amorphous 2:3:1 indium-gallium-zinc oxide, O atom (bonded to 3 In and 1 Ga; 3.16 Å from the defect) at an O vacancy (charge 0; the missing O was bonded to 1 In, 1 Ga and 1 Zn; nearest metals In at 1.8 Å, Ga at 2.0 Å, Zn at 2.2 Å, In at 3.3 Å and In at 3.5 Å); LAK on r²SCAN geometries (remark: such values missed their lab check; a learned potential made the glass; includes a lasting rearrangement of the glass); C_Q (e²qQ/h) of ¹⁷O 2.68 MHz
α-Al2O3 in R-3c, interstitial Co, charge +1, spin 1, about S6 symmetry, nucleus: Al with 6 O at 1.84 to 2.01 Å and 1 Co at 2.18 Å, 2.18 Å from the atom with the most spin, mean of 2 alike; HSE06 (remark: the isotropic part lacks core polarization); smallest-magnitude principal component of A(²⁷Al) -16.0 MHz; aluminum-27 A-tensor principal value ranked second by magnitude -18.8 MHz; principal ²⁷Al hyperfine coupling of largest magnitude -18.8 MHz